Crystal; Symmetry; System; Functional; Remark; Result
Mn diffusion along the Σ27 (115)[1-10] symmetric tilt grain boundary in fcc Cu; -; -; PBEsol; "the same calculation in r2SCAN missed its lab check; may depend on the cell's width"; "activation energy in the easiest direction minus the bulk's -0.31 eV; activation energy in the easiest direction minus the bulk's, plus the segregation energy -0.49 eV"
hydroxylated monoclinic ZrO2(-111), with 4.5 bridging OH per nm²; -; "band of the bend of OH bonded to Hf and Zr (mixed with the bend of OH bonded to Zr; the 3rd highest in wavenumber of 3 such; one mode per cell) at the reacting site after the step O-HfCl3* + H2O → O-HfCl2(OH)* + HCl (earlier: HfCl4 binds at O-H and loses Cl as HCl), 1.3 nm² cell"; r2SCAN+rVV10; "not checked against measurements; the product may have lower forms"; infrared intensity (per cell, field normal to the surface) 0.1 km/mol
amorphous form of InGaZnO4; -; "In atom (bonded to 4 O and 1 H; to 4 O without the defect; 1.81 Å from the defect) at an O vacancy with one H 3.5 Å away (charge -1; as H on metal; the missing O was bonded to 3 In and 1 Ga; the metals nearest to the vacant site are In at 1.6 Å, In at 1.8 Å, In at 2.2 Å, Zn at 3.5 Å and Ga at 3.6 Å)"; r2SCAN; "such values missed their lab check, which had only other elements; a learned potential made the glass; metals trap two of the electrons, and in HSE06 such forms are almost never as stable as charge +1"; "quadrupole coupling C_Q of ¹¹⁵In -189 MHz; field-gradient asymmetry η 0.25"
amorphous Ga-Zn oxide (Ga:Zn = 2:1); -; "Ga atom (bonded to 4 O; 3.12 Å from the defect) at an O vacancy holding one H (charge +1; as H on metal; the missing O was bonded to 2 Ga and 1 Zn; nearest metals Zn at 1.9 Å, Ga at 2.0 Å, Ga at 2.5 Å, Ga at 3.1 Å and Ga at 3.2 Å)"; LAK on r2SCAN geometries; "such values missed their lab check; a learned potential made the glass"; quadrupole coupling C_Q of ⁷¹Ga -15.2 MHz
polar orthorhombic hafnium oxide; Pca21; pair made of titanium at the hafnium position and nitrogen at the oxygen position (TiHf–NO), charge 0, spin 1/2, on the O site with 3 Hf at a mean 2.10 Å, about C1 symmetry, nucleus: O with 2 Hf at 2.04 to 2.14 Å and 1 Ti at 2.07 Å, 2.61 Å from the atom with the most spin; HSE06; "this charge is never the stable one; the electron may be partly the host's own"; "isotropic ¹⁷O hyperfine coupling a -8.86 MHz; axial ¹⁷O hyperfine coupling b (A∥ = a + 2b) -6.19 MHz; quadrupole coupling eQVzz/h of ¹⁷O 1.88 MHz; field-gradient asymmetry η 0.87; net spin on the atom (in its Voronoi cell) 0.035 electrons; net s spin on the atom (in its PAW sphere) 0.001 electrons"
amorphous In-Zn oxide (In:Zn = 2:1); -; "O atom (bonded to 2 In and 2 Zn; 2.70 Å from the defect) at an O vacancy holding one H (charge +1; as H on metal; the missing O was bonded to 2 In and 2 Zn; nearest metals Zn at 2.2 Å, Zn at 2.3 Å, In at 2.3 Å, In at 2.6 Å and In at 3.0 Å)"; LAK on r2SCAN geometries; "such values missed their lab check; a learned potential made the glass"; quadrupole coupling C_Q of ¹⁷O -2.77 MHz
theta-alumina; -; pair made of an aluminum monovacancy and gallium at the aluminum position (VAl–GaAl), charge -2, spin 1/2, on the Al site with 4 O at a mean 1.77 Å and the Al site with 4 O at a mean 1.77 Å, about C1 symmetry, nucleus: Al with 6 O at 1.84 to 1.97 Å, part of the defect, 3.54 Å from the atom with the most spin; DD-PBE0 on HSE06 geometries; the isotropic part lacks core polarization; "isotropic ²⁷Al hyperfine coupling a -0.29 MHz; axial ²⁷Al hyperfine coupling b (A∥ = a + 2b) 0.45 MHz"
amorphous 5:1:6 indium-gallium-zinc oxide; -; "In atom (bonded to 6 O; 3.04 Å from the defect) at interstitial H (charge -1; as a hydroxyl; nearest metals Zn at 2.3 Å, In at 2.5 Å, Ga at 2.8 Å, In at 3.0 Å and Zn at 3.2 Å)"; r2SCAN; "not checked against measurements; a learned potential made the glass; it may ionize in a larger cell; metals trap two of the electrons, and in HSE06 such forms are almost never as stable as charge +1; includes a lasting rearrangement of the glass; without the cell's charged background, about 0.2 eV higher per unit of positive charge; with the core hole its sign may differ"; "initial-state In 1s binding-energy shift (relative to its element's mean in the defect-free film) 0.13 eV; initial-state In 1s binding-energy shift (relative to the same atom without the defect) 0.21 eV"
interstitial Nb in amorphous TiSi; -; geometry-optimized from the largest cavities, site average; RPBE on r2SCAN geometries; "the same calculation in r2SCAN missed its lab check; a learned potential made the glass; single hops understate the barrier to diffusion"; "barrier of the easiest single hop 1.25 eV; solution energy at the easiest hop's saddle (against bulk Nb) 1.23 eV"
alpha-gallium nitride; -; pair made of iron at the gallium position and arsenic at the nitrogen position (FeGa–AsN), charge +2, spin 5/2, about Cs symmetry, nucleus: Ga with 4 N at 1.91 to 1.98 Å, 2.78 Å from the atom with the most spin; HSE06; "a state with opposed spins is lower; not HSE06's ground state; the isotropic part lacks core polarization"; "isotropic ⁶⁹Ga hyperfine coupling a 4.23 MHz; axial ⁶⁹Ga hyperfine coupling b (A∥ = a + 2b) 0.59 MHz"
*CH3CH(CH3)OH → *CH3CH(CH3)O + *H on PF3*-precovered Ir(111), 2.9 PF3* nm⁻²; -; cell cross-section 1.03 nm^2; rev-vdW-DF2; -; "O-H distance in the transition state (breaking bond) 1.49 Å; magnitude of the transition state's imaginary frequency (rigid slab) 831 cm-1; net Bader charge on the adsorbate in the transition state -0.15 e; zero-point correction to the forward barrier -0.21 eV"
amorphous ternary oxide containing gallium and zinc in a mole ratio of 1 to 1; -; "O atom (bonded to 3 Ga; 3.12 Å from the defect) at an O vacancy holding one H (charge -1; as H on metal; the missing O was bonded to 2 Ga and 1 Zn; nearest metals Zn at 1.7 Å, Ga at 1.9 Å, Zn at 2.5 Å, Zn at 3.0 Å and Ga at 3.1 Å)"; r2SCAN; "not checked against measurements; a learned potential made the glass; metals trap two of the electrons; includes a lasting rearrangement of the glass; without the cell's charged background, about 0.2 eV higher per unit of positive charge; with the core hole its sign may differ"; "initial-state O 1s binding-energy shift (relative to its element's mean in the defect-free film) 0.24 eV; initial-state O 1s binding-energy shift (relative to the same atom without the defect) -0.03 eV"
substitutional Ga on the As site near the interface of Al2O3 on cation-terminated In0.5Ga0.5As(001); -; cation-terminated In0.5Ga0.5As(001)/Al2O3, lower face, interface 2, 7.9 Å inside the In0.5Ga0.5As, 2 Ga + 2 In site coordination; HSE06; one site in one model; "net spin moment (charge state 0) 0.00 μB; length of the Ga atom's shortest bond, to Ga (charge state 0) 2.417 Å; intrinsic atomic orbital (IAO) charge of the Ga atom (charge state 0) -0.18 e"
gas-phase abstraction Pt(CH3)2(cod) + NH2 → Pt(CH2)(CH3)(cod) + NH3; -; cod: 1,5-cyclooctadiene; ωB97X-D3(BJ); -; "reaction entropy at 298 K and 1 bar 5.3 J/(mol K); zero-point contribution to the reaction enthalpy 5.6 kJ/mol"
Al; Fm-3m; P migration by the interstitial mechanism, at the highest saddle for diffusion in three dimensions, P next to 4 Al; r2SCAN; -; "Bader charge of P -2.32 e; Bader volume of P 23.7 Å³"
2-atom Re nanocluster on a bare rutile TiO2(110) support; -; putative global minimum, unreacted with the surface; r2SCAN+rVV10; "this method missed its lab check; rests on an intact structure that is metastable against reacting with the surface; depends on the slab's thickness"; "binding energy per atom against isolated adatoms (positive if bound) 1.58 eV; energy to detach one atom as an isolated adatom 3.15 eV"
CH3CHO adsorbed on Al-terminated NiAl(100); -; -; rev-vdW-DF2; this method missed its lab check; "adsorption energy (negative if bound) -2.47 eV; formation energy (against CH4(g), H2O(g) and H2(g)) 0.08 eV"
adsorbate-free Si(001)-(2x1); -; "band of the rock of SiH2 bonded to two Si (mixed with the wag of H bonded to two Si; motion of the slab's own bonds; one mode per cell) at the reacting site after the step Si2H6(g) → Si2H5* + H* (at the two atoms of one dimer (bare Si and bare Si)), supercell cross-section 2.4 nm²"; rev-vdW-DF2; "not checked against measurements; the product may have lower forms"; infrared intensity (per cell, field normal to the surface) 2.1 km/mol
amorphous 1:4:1 indium-gallium-zinc oxide; -; "Ga atom (bonded to 4 O; 2.33 Å from the defect) at an O vacancy holding two H (charge +2; as one H on metal and a hydroxyl; the missing O was bonded to 2 Ga and 1 Zn; nearest metals Ga at 1.9 Å, Ga at 2.2 Å, Zn at 2.6 Å, Ga at 3.0 Å and Ga at 3.6 Å)"; HSE06 on r2SCAN geometries; "such values missed their lab check; a learned potential made the glass; the sign means little, as η is near 1"; quadrupole coupling C_Q of ⁷¹Ga 21.8 MHz
Cu substituting for Al at the (112)[1-10] symmetric tilt grain boundary in θ-CuAl2; -; areal solute density 1.21 atoms/nm²; PBEsol + Landauer transport; "the same calculation in r2SCAN missed its lab check on pure metals' clean boundaries; may include another fault beside the boundary; a lower structure may exist; may not be converged"; "specific resistance added to the clean boundary's -0.020 fΩ m²; specific resistance 0.496 fΩ m²; mean electron reflection probability 33.8 %; Landauer conductance per area 0.6803 ×10¹⁵ S/m²"
beta-silicon nitride; -; pair made of titanium at the silicon position and carbon at the silicon position (TiSi–CSi), total magnetization (μB): 0 for q = 0, 1 for q = -1, metastable minimum for q = 0; DD-r2SCAN; such values missed their lab check; "vertical emission energy if radiative (electron capture at charge 0) 2.74 eV; vertical photoionization energy (electron release from charge -1) 4.24 eV; vertical emission energy if radiative (hole capture at charge -1) 2.71 eV; vertical photoionization energy (hole release from charge 0) 4.21 eV"
reaction Hf(NH3)(Cp)* → Hf(NH3)* + (Cp)* on Hf/N-terminated HfN(100); -; -; RPBE//rev-vdW-DF2; this method puts whole depositions too far uphill; reaction energy (each species adsorbed separately) 0.83 eV
interstitial H in amorphous In-Sn-Zn oxide (In:Sn:Zn = 4:1:1); -; mean over O sites bonded to 2 In + 2 Sn; r2SCAN; "a learned potential made the glass; not checked against measurements"; energy relative to the average O site (charge +1) 0.58 eV
O vacancy near the Si4O5N2-on-Si(001) interface after F addition to the defect; -; d_int = 0.6 Å (in a-Si4O5N2, from interface #1); HSE06; "one site in one model; shallow levels aren't counted"; "stable charge with the Fermi level at the VBM of Si 1 e; stable charge with the Fermi level at the CBM of Si -1 e"
m-phase HfO2(010) film between TiN(001) contacts with 3.7 added oxygen atoms per square nanometer; -; "Ti atom (bonded to 2 N at 1.86 Å and 2 O at 1.87 Å; 1.8 Å from the defect's centre; 0.9 Å outside the electrode's outer plane) at a Ti vacancy (in the electrode's outer plane) in a stack"; r2SCAN ΔSCF; "atoms' shifts narrowly missed their lab check; one small model of the interface; includes a wider rearrangement of the stack; atoms move off their sites"; core-level Ti 2p binding-energy shift (relative to the same atom without the defect) 0.24 eV
diffusion of the interstitial B along the coincidence interface of tetragonal MoSi2(110) with Si-terminated 3C-SiC(111); -; 4:9 coincidence cell, rotation angle 0.1°, SiC strained by -2% and -2.3%; PBEsol; "the same calculation in r2SCAN missed its lab check; an idealized interface"; segregation energy from the same defect in bulk MoSi2 (negative if bound) -1.39 eV
hexagonal lanthanum oxide; -; yttrium at the lanthanum position (YLa), charge -1, spin 1/2, about Cs symmetry, nucleus: La with 7 O at 2.37 to 2.90 Å, 3.73 Å from the atom with the most spin, mean of 2 alike; r2SCAN on HSE06 geometries; "hardly checked against measurements for such a metal; the defect's images may have set the spin's place; the orbital term is left out, and may be large; the isotropic part lacks core polarization"; "isotropic ¹³⁹La hyperfine coupling a -8.02 MHz; axial ¹³⁹La hyperfine coupling b (A∥ = a + 2b) 3.71 MHz"
Ge(111), with one H on each top Ge atom; -; etch step (*Ge)GeHF2 + HCl(g) → *GeH + GeHClF2(g) (HCl breaking the last Ge-Ge back bond), 1.25 nm² cell; RPBE//r2SCAN+rVV10; not checked against measurements; "adsorption energy before reaction (negative if bound) -0.03 eV; reaction energy (from the separated reactants to the separated products) -0.20 eV; reaction energy (from the separated reactants to the adsorbed products, before desorption) -0.09 eV; desorption energy of the gaseous product -0.12 eV"
SiGe (F-43m) with Mg on 6.25% of the Ge sites (1.5×10²¹ cm⁻³); -; ordered alloy, periodic array of neutral dopants, at the undoped r2SCAN lattice, no spin-orbit coupling; LAK on r2SCAN geometries; "not checked against measurements; one dopant per cell can't show mixed charge states"; number of free holes per dopant 2
amorphous form of Ga2O3; -; "O atom (neighbours Ga at 1.88 Å (which has 5 O), Ga at 1.91 Å (6 O), Ga at 1.93 Å (4 O), Ga at 2.32 Å (5 O); 2.46 Å from the defect) at interstitial H (charge -1; as H on metal; nearest metals Ga at 1.6 Å, Ga at 2.8 Å, Ga at 2.9 Å, Ga at 3.0 Å and Ga at 3.2 Å)"; LAK ΔSCF on r2SCAN geometries; "not checked against measurements; a learned potential made the glass; usually not the lowest form at this charge; without the cell's charged background, about 0.2 eV higher per unit of positive charge"; core-level O 1s binding-energy shift (relative to its element's mean in the defect-free film) 0.02 eV
oxidative addition reaction RuH2(PF3)3 + SiH4 → RuH3(SiH3)(PF3)3 in the gas phase; -; -; PBE0-D3(BJ) on a saddle from the learned potential OrbMol-v2; "not checked against measurements; DFT didn't confirm this saddle"; transition-state electronic energy relative to the separated reactants (singlet path, step 2 of 2) -111.6 kJ/mol
reactant complex of the gas-phase reaction Hf(CH3O)(MeCp)2(CH3) + Si(O)(OSiH3)2 → Hf(OSi(CH3)(OSiH3)2)(CH3O)(MeCp)2; -; "singlet; second reactant: a molecular model of a silanone, which is an Si=O; surface modeled: silica"; PBE0-D3(BJ)//ωB97X-D3(BJ); not checked against measurements; enthalpy at 298 K relative to the separated reactants -113.8 kJ/mol